Computed values

formula; space group; system; method; remark; result; measured
SrMgZn2; No. 166; -; r²SCAN+SOC; -; volume 25.4 Å³ per atom; -
WPt5; No. 189; 6 GPa; DFT-r2SCAN; -; change in volume -1.929 %; -
SnGe2SiSe8; No. 81; -; DFT-HSE06; -; "computed smallest direct gap 2.692 eV; hole mass (harmonic mean over directions) 0.548 m_e"; -
FrCuO2; No. 63; -; PBEsol+U; -; static permittivity 7.6; -
Ge2N2O; No. 36; biaxial ε∥ = -0.8%, (001) plane; DD-RSH-CAM; -; computed smallest direct gap 5.988 eV; -
Cs6OTeS; No. 156; -; r²SCAN+D4; doubtful: the cell and its end members may not have kept one structure; energy of mixing from Cs6OTe2 and Cs6OS2 in the P-3m1 structure 13.18 meV/atom; -
HfZrMn2Fe2P4; No. 21; -; RPA@r²SCAN; -; energy of mixing from ZrMnFeP2 and HfMnFeP2 in the I-4m2 structure 3.805 meV/atom; -
ZnCuP; No. 189; -; TM; -; computed band gap 0.00 eV; -
ZnSiN2; No. 160; 5 GPa; r²SCAN+rVV10; -; computed band gap 1.24 eV; -
In4AlGaN6; Pm; +1% uniaxial strain along [100]; DFT-HSE06; -; volume 13.9 Å³ per atom; -
L12 Pt3In; No. 221; [001] axis strained uniaxially by +1.2%; DFT (LDA); -; "density of states within about 0.2 eV of the Fermi level 0.743 states/eV per atom; mean Fermi velocity 4.011 10⁵ m/s; energy relative to the unstrained cell 1.175 meV/atom; uniaxial stress, positive in tension 1.897 GPa"; -
GaAl3AsBi3; No. 156; -; DFT-PBEsol; -; volume 29.6 Å³ per atom; -
Mg3Cd4S5Se2; No. 160; -; DFT-r2SCAN; -; "density 3.953 g/cm³; mean distance to the nearest neighbour 2.512 Å; lattice constant a 4.154 Å; lattice constant c 70.88 Å; mean distance from the Cd site to its 4 nearest neighbours 2.553 Å"; -
TiWB; No. 63; -; DFT-r2SCAN; doubtful; Drude plasma energy (mean over directions) 4.673 eV; -
V4W; No. 87; -; PET-OMat-S (machine-learned potential); without LO-TO splitting; top optical phonon 246 cm⁻¹; -
CdSiP2; I-42d; -; LC-ωPBE; -; computed band gap 6.30 eV; band gap 2.2 eV
WInO4; No. 14; [100] axis strained uniaxially by -3.6%; DFT-PBEsol; -; volume 11.9 Å³ per atom; -
HgZnSSe; No. 160; biaxial ε∥ = -1.5%, (0001) plane; optPBE-vdW; -; lowest optical phonon at the zone centre (negative if imaginary) 16.02 cm⁻¹; -
Rb2Na2MgZn3As4; No. 42; -; DFT-PBEsol; -; lowest optical phonon at the zone centre (negative if imaginary) 67.58 cm⁻¹; -
NiAgAl2; No. 225; -; DFT-r2SCAN; -; resistivity at 300 K 7.0 μΩ cm; -
YRhTe; No. 216; biaxial ε∥ = -0.8%, (111) plane; DFT-r2SCAN; -; "energy relative to the unstrained cell 1.716 meV/atom; mean in-plane stress, positive in tension -1.429 GPa"; -
Ti2W; No. 63; -; DFT-r2SCAN; -; density of states within about 0.2 eV of the Fermi level 1.170 states/eV per atom; -
Sr3CaS2O2; No. 123; -; DFT-HSE06; -; "density 3.744 g/cm³; mean distance to the nearest neighbour 2.763 Å; lattice constant a 5.660 Å; lattice constant c 5.526 Å; mean distance from O to its 6 nearest neighbours 2.808 Å; mean distance from S to its 6 nearest neighbours 2.808 Å"; -
Ag2AsS3; No. 44; biaxial ε∥ = -3%, (100) plane; DFT-HSE06; doubtful: it relaxed to a cell whose proportions differ from the given one's by over 8%; volume 22.1 Å³ per atom; -